Crystal	System	Functional	Remark	Result
a 4-atom Cu cluster on α-cristobalite SiO2(101) with 4.9 F per nm²	unreacted with the surface	r2SCAN+rVV10	this method missed its lab check	energy of the heaped or upright form less the flat-lying form -0.08 eV
reaction CH3C(O)OOH + SiHF2(SiH3) → CH3COOH + SiF2(OH)(SiH3) in aqueous solution	pure water as a continuum only, non-dissociated solutes at 1 mol/L	PBE0-D3(BJ)/SMD//B3LYP-D4	checked against only a few measurements	reaction Gibbs energy ΔrG at 25 °C -449.0 kJ/mol
elementary step (CH3)3CNH* + O* → (CH3)3CN* + OH* on Mo(110)	-	rev-vdW-DF2	-	length of the breaking N-H bond in the transition state 1.39 Å; H–O distance in the transition state, forming bond 1.22 Å; rigid-slab imaginary frequency at the first-order saddle point, given as a positive number 1386 cm^-1; net Bader charge of the adsorbate at the transition state -1.59 e; ZPE difference between transition state and initial state -0.14 eV
InGaZnO4 in the amorphous phase	Zn atom (bonded to 4 O; 3.29 Å from the defect) at interstitial H (charge -1; as H on metal; nearest metals In at 1.9 Å, Zn at 2.1 Å, Ga at 2.1 Å, Zn at 2.3 Å and In at 3.1 Å)	r²SCAN	not checked against measurements; a learned potential made the glass; usually not the lowest form at this charge; without the cell's charged background, about 0.2 eV higher per unit of positive charge; with the core hole its sign may differ	initial-state Zn 1s binding energy relative to the average for zinc in the defect-free film -0.04 eV; initial-state Zn 1s core-level binding energy shift relative to the same atom in the defect-free structure -0.07 eV